Computed values

rev-vdW-DF2 run on a bilayer of WSSe (S-W-Se from the bottom) on WSSe (Se-W-S from the bottom) sliding from AbA BcB to AbA CaC stacking, at -2% biaxial strain, sites lettered from the bottom, anions in capitals (remark: the same calculation in r2SCAN+rVV10 missed its lab check; sensitive to the choice of valence shells) finished: Frenkel–Kontorova soliton width for a shear wall = 4.35 nm
DFT-LDA run on untwisted (0°) bilayer GaSe under in-plane interlayer translation from AbbA BccB to AbbA CaaC, at -4% biaxial strain, sites lettered from the bottom, anions in capitals (remark: the same calculation in r2SCAN+rVV10 missed its lab check) finished: Frenkel–Kontorova soliton width for a shear wall = 4.95 nm
r2SCAN+rVV10 run on bilayer of H-WSeTe (Te-W-Se from the bottom) on H-WSeTe (Se-W-Te from the bottom) sliding from AbA BcB to AbA CaC stacking, sites lettered from the bottom, anions in capitals (remark: this method missed its lab check) finished: Frenkel–Kontorova soliton width for a shear wall = 4.54 nm